- antimony trisulfide (Cmc2_1): r2SCAN+rVV10 formation energy per atom -0.3 eV atom⁻¹; vs measured: Sb2S3 (stibnite, Pnma): formation enthalpy = -151.4 kJ/mol, or -0.3138 eV/atom (298.15 K)
- BaTi4Cu2 (P42/mnm): DFT (r2SCAN) formation energy per atom 0.2 eV atom⁻¹
- Lu2RuO5 (P21/c): DFT (r2SCAN) formation energy per atom -2.8 eV atom⁻¹
- BaCrRuH7 (P4_2/mmc): DFT (r2SCAN) formation energy per atom -0.2 eV atom⁻¹
- Pt9Si (Cmcm): DFT (r2SCAN) formation energy per atom -0.2 eV atom⁻¹
- LaAl3Te6 (I222): r2SCAN+rVV10 formation energy per atom -0.8 eV atom⁻¹
- Al4SiC2 (P3): DFT (r2SCAN) formation energy per atom -0.1 eV atom⁻¹
- Ba2MoN2 (P6_3/m): r2SCAN+rVV10 formation energy per atom -0.8 eV atom⁻¹
- CuCr3S5 (Pna2_1): DFT (r2SCAN) formation energy per atom -0.9 eV atom⁻¹
- Ti3MoN5 (C2/m): DFT (r2SCAN) formation energy per atom -1.5 eV atom⁻¹
- Cu2Se3 (Pnma): r2SCAN+rVV10 formation energy per atom -0.1 eV atom⁻¹
- Nb3N4 (Pnnm): DFT (r2SCAN) formation energy per atom -1.2 eV atom⁻¹
- TiFe3As4 (Pm): DFT (r2SCAN) formation energy per atom -0.3 eV atom⁻¹
- BaMoS3 (P2_1/m): DFT (r2SCAN) formation energy per atom -1.5 eV atom⁻¹
- VWSi2 (P2_1/m): DFT (r2SCAN) formation energy per atom -0.2 eV atom⁻¹
- Cr3SnS3 (Cm): DFT (r2SCAN) formation energy per atom -0.6 eV atom⁻¹